First-principles data

DFT-r2SCAN gives ScNi2Al5 in Immm a resistivity times mean free path along worst axis of 15.2 ×10⁻¹⁶ Ω m². DFT-HSE06 gives YAgOTe in P4/nmm a theoretical band gap of 2.1 eV. DFT-r2SCAN predicts that SrAu2Al4 in Pnma has an energy of formation of -0.6 eV/atom. DFT-r2SCAN predicts that CsLiOsH6 in Cm, #8 has a theoretical least direct gap with spin-orbit coupling of 1.99 eV. DFT-r2SCAN predicts that HfTaAl6 in P4/mmm has a shear modulus of 107 GPa, a Young's modulus of 251 GPa, a Poisson ratio of 0.17, a density of 6.64 g/cm³, a hydrostatic bulk modulus of 128 GPa and a universal anisotropy index of 0.28. r2SCAN+rVV10 predicts that Ba3Au4P2 in C2/m has a reflectance (450 nm) of 43 %, a reflectance (550 nm) of 40 %, a reflectance (633 nm) of 37 % and a reflectance (650 nm) of 38 %. DFT-HSE06 predicts that CuCr2PaO8 in I-4m2 has a sizes of the largest moments within atomic spheres (Cr) of 1.48 μB. Experimentally, Si (Fd-3m) has a hole mass of 0.52 m_e (density-of-states, heavy and light bands, split-off band excluded). Experimentally, Si (phase not stated) has a hole mass of 0.16 m_e (smallest effective mass). DFT-r2SCAN gives open-framework silicon (Si24) a hole mass (along a) of 0.14 m_e, a hole mass (along b) of 0.43 m_e and a hole mass (along c) of 1.9 m_e. DFT-r2SCAN gives ReIr3 in P63/mmc, #194 a mean Bader charge (Re) of 0.78 e and a mean Bader charge (Ir) of -0.26 e. DFT-r2SCAN gives Ti8C3As2N3 in P-3m1 an interband ε2 (3 eV) of 11 and an interband ε2 (5 eV) of 9.7. DFT-r2SCAN gives Ti2MoP2 in P4/mbm, #127 an absorption of a small sphere in water (400 to 700 nm) of 16 μm²/μm³ and an absorption of a small sphere in water (700 to 1350 nm) of 4.4 μm²/μm³. DFT-r2SCAN gives Y2AgAu in P4/mmm, #123 an energy of formation of -0.6 eV/atom.